Calculated properties

The (111) surface of La4AuGe3 (Pmm2) was studied in r²SCAN (remark: on the La2AuGe side of (111), with the saddle 0.06 eV below the gas), where its r2SCAN NH3(g) dissociative chemisorption barrier equals 0.00 eV. Within r²SCAN, NiSi31B16P16 (#5) is found to have a largest atomic magnetic moment of 0.80 μ_B, a saturation magnetisation μ_0M_s of 0.00 T and an E(lowest non-FM order) − E(FM) of -12 meV per magnetic atom. Zr5Zn39 (#12) was studied in r²SCAN, where its shear modulus μ equals 58 GPa and its Young's modulus equals 146 GPa. ScTi3N4 (#65) was studied in DFT-LDA, where its crystallographic density Dx equals 5.38 g/cm^3, its formation energy ΔEcp relative to the most competing phases equals 11 meV per atom and its N(EF) equals 0.36 per eV per atom. Within r²SCAN, BaHgGeTe4(110) (#40) is found to have an ionization energy of 5.3 eV. La4Sb3S (R-3m) was studied in r²SCAN, where its total magnetic moment per atom equals 0.0 μB/atom. Within r²SCAN, Zr4AlN2(10-11) (#194) is found to have a specific surface energy of 1.8 J/m^2. Within r²SCAN, LiNb2S4 (#164) is found to have an E_f of -1.4 eV/atom. Co8Rh15TiS32 (R3m) was studied in r²SCAN, where its total magnetic moment per atom equals 0.0 μB/atom. The (221) surface of Mn3Sn (Pm-3m) was studied in r²SCAN, where its specific surface energy equals 1.2 J/m^2. The silver vacancy in AgCdGaTe3 (#20) was studied in the study of a defect (r2SCAN, against HSE06's band edges), where its defect formation energy E_f (EF at midgap, most favorable chemical potentials) equals 0.15 eV. Within r2SCAN+rVV10, Y9In3N2 (P-3m1) is found to have an E_f of -0.9 eV/atom.